Simulation summary

With r2SCAN, we obtain for a substitutional iron impurity at the cadmium site in tetragonal cadmium chromium selenide (CdCr2Se4) (No. 141) (sublattice concentration 1/4) a net spin magnetic moment per cell of 28 μ_B and a largest single-site spin moment (m_max) of 3.385 μ_B.
Calculations on a substitutional bismuth impurity at the magnesium site in orthorhombic magnesium fluoride (MgF2) (No. 74) (sublattice concentration 1/8) with PBE+D4 yield a net spin magnetic moment per cell of 1 μ_B and a largest single-site spin moment (m_max) of 0.996 μ_B.
Calculations on a substitutional nitrogen impurity at the oxygen site (3-fold site) in orthorhombic cesium lead oxide (Cs2PbO3) (No. 63) (16.7% N-doped) with LDA yield a net spin magnetic moment per cell of 1 μ_B and a largest single-site spin moment (m_max) of 1.036 μ_B.
Calculations on Sn substituting for Nb in Li2TaNbO6 (R3) (1 in 4) with PBE yield a net spin magnetic moment per cell of 0.998 μ_B and a largest single-site spin moment (m_max) of 0.063 μ_B.
With PBE+D3(BJ), we obtain for Zn substituting for Al (site 3 of 3) in InAlSe2 (Cm) (16.7% Zn) (remark: doubtful: the moment doesn't fit the electron count, so bands are partly filled on this k-mesh) a net spin magnetic moment per cell of 0.832 μ_B and a largest single-site spin moment (m_max) of 0.083 μ_B.
Calculations on Au substituting for Pb in α-PbF2 (Pnma) (1 in 8) with r2SCAN yield a net spin magnetic moment per cell of 1 μ_B and a largest single-site spin moment (m_max) of 0.641 μ_B.
Calculations on a substitutional cadmium impurity at the aluminum site in orthorhombic aluminum nitride (AlN) (No. 36) (12.5% Cd-doped, under +3% (10-10) epitaxial strain) with r2SCAN yield a net spin magnetic moment per cell of 1 μ_B and a largest single-site spin moment (m_max) of 0.224 μ_B.
With r2SCAN, we obtain for a neutral lithium-on-indium antisite in orthorhombic LiInSe2 (calculated in a cell of 32 atoms) (remark: doubtful: the moment doesn't fit the electron count, so bands are partly filled on this k-mesh) a net spin magnetic moment per cell of 1.284 μ_B and a largest single-site spin moment (m_max) of 0.164 μ_B.
Calculations on a neutral barium vacancy in tetragonal BaTiO3 (biaxial ε∥ = -2.4% on (001), 30 atoms/cell) with PBEsol (remark: doubtful) yield a net spin magnetic moment per cell of 0.211 μ_B and a largest single-site spin moment (m_max) of 0.099 μ_B.
With PBEsol, we obtain for a neutral yttrium-on-niobium antisite in monoclinic YNbO4 (calculated in a cell of 24 atoms) a net spin magnetic moment per cell of 2 μ_B and a largest single-site spin moment (m_max) of 0.449 μ_B.
With rSCAN, we obtain for a substitutional silicon impurity at the arsenic site (next to 4 Al) in trigonal GaAl2PAs2 (No. 156) (sublattice concentration 1/8) (remark: doubtful: the moment doesn't fit the electron count, so bands are partly filled on this k-mesh) a net spin magnetic moment per cell of 0.541 μ_B and a largest single-site spin moment (m_max) of 0.085 μ_B.
Calculations on a substitutional nitrogen impurity at the oxygen site (site 2 of 8) in monoclinic ordered Hf0.25Ti0.75O2 (No. 8) (12.5% N-doped) with rev-vdW-DF2+U yield a net spin magnetic moment per cell of 1 μ_B and a largest single-site spin moment (m_max) of 0.509 μ_B.